rigid-ion Morse (force field) gives Ge2O6Sn [No. 5] a volume of 18.1 A^3/atom.